CaLi$_{2}$C$_{3}$ (I4/mmm) was studied in the RPA on the rivals' mixture (on r2SCAN's orbitals), where its energy above the mixture of competing phases (RPA) equals -13 meV atom⁻¹. Within r2SCAN meta-GGA, Ni4Pt4Cu3In4Sn4 (Amm2) (slab: large) is found to have a r2SCAN-calculated hydrogen adsorption energy ΔE_H of -0.44 eV, a r2SCAN-calculated adsorption energy E$_{ads}$ for CH$_{3}$ of 0.41 eV and a ΔE(H*) − ΔE(CH$_{3}$*) computed with r2SCAN of -0.85 eV. WHfLi$_{2}$O$_{6}$ (R3) was studied in r2SCAN+U, where its calculated density equals 7.39 g/cm³ and its decomposition energy (negative if stable) equals 34 meV atom⁻¹. NiVB$_{3}$ (Cmcm) was studied in DFT (PBEsol), where its ΔE$_{f}$ equals -0.60 eV/atom. Within r2SCAN+U+rVV10, a CrSiF$_{6}$(0 0 1) slab (P$\bar{1}$) is found to have an E$_{surf}$ of 0.31 J/m^2. Within r2SCAN meta-GGA, MgK$_{6}$O$_{4}$ (P6$_{3}$mc) is found to have a ΔE$_{f}$ of -1.51 eV/atom. Within r2SCAN meta-GGA, CuIr$_{2}$P$_{2}$Br (I4/mmm) is found to have a shear modulus μ of 48 GPa and an E-modulus of 127 GPa. Co$_{16}$Ta$_{3}$ (P6$_{3}$/m) (double counting: fixed, kelvin: 600) was studied in r2SCAN+DMFT at 600 K with a fixed double counting, paramagnetic, where its DMFT spectral gap in the paramagnetic state equals 0.0 eV. Within r2SCAN+rVV10, a W$_{3}$KTe$_{3}$(12$\bar{3}$0) slab (P6$_{3}$/m) is found to have a work function φ of 3.51 eV. Within r2SCAN meta-GGA, Sn$_{2}$Ni$_{3}$Li (Pnnm) is found to have a mean atomic volume of 14.2 Å³/atom. Within HSE06 hybrid DFT, GeTeO$_{4}$ (P2$_{1}$/m) is found to have a calculated E$_{g}$ (direct) of 5.16 eV, a calculated band gap with SOC of 4.94 eV, a calculated density of 4.58 g/cm³ and a decomposition energy (negative if stable) of 56 meV atom⁻¹. a Zn$_{12}$Ir$_{3}$Ru(10$\bar{1}$0) slab (P$\bar{6}$m2) was studied in r2SCAN meta-GGA, where its E$_{surf}$ equals 1.12 J/m^2.